Simulation summary

Calculations on the reaction Ru(CH2CHCHCH)(PhEt)* → Ru(PhEt)* + CH2CHCHCH* on Ru(10-11) (PhEt: ethylbenzene) with rev-vdW-DF2 (remark: this method puts whole depositions too far uphill) yield a ΔE of reaction with adsorbates at infinite separation of -0.39 eV.
Calculations on breakdown of CHC(C)O already adsorbed on molybdenum (110) into CCO* and CH* with RPBE//rev-vdW-DF2 (remark: not checked against measurements) yield a ΔE of reaction with adsorbates at infinite separation of -0.98 eV.